First-principles data

α-quartz SiO2 (P3221), complex of hafnium at the silicon position and carbon at the silicon position, C1 geometry, q = 0; RPBE at r2SCAN's lattice (remark: the structure may be metastable in r2SCAN); interatomic distance d_C–O from the defect C, averaged over 3 adjacent O atoms: 1.394 Å
corundum (Al2O3), complex of zinc at the aluminum position and carbon at the aluminum position, C1 geometry, q = 0; HSE06 at r2SCAN's lattice; interatomic distance d_C–O from the defect C, averaged over 3 adjacent O atoms: 1.288 Å